(2×1)-reconstructed Ge(100) with each dimer atom capped by a single H compared with amorphous SiO2 bearing 4.1 OH/nm², initial uptake of Ge2H6 with no inhibitor, partial pressure of the precursor: 10 Pa
functional: transition-state theory on optB88-vdW//r2SCAN+rVV10 (no better than guessing on published processes)
remark: r2SCAN+rVV10 missed its lab check on sticking probabilities; first steps on ideal surfaces, not a film's selectivity; one patch of a glass that a learned potential made; the slab has a lower form; this approach missed its lab check on selectivity; uptake on H-terminated Ge may be too low
log10(uptake rate on H-terminated Ge / uptake rate on SiO2) at 400 °C: -0.2
log10(uptake rate on H-terminated Ge / uptake rate on SiO2) at 500 °C: -0.1
log10(uptake rate on H-terminated Ge / uptake rate on SiO2) at 600 °C: 0.0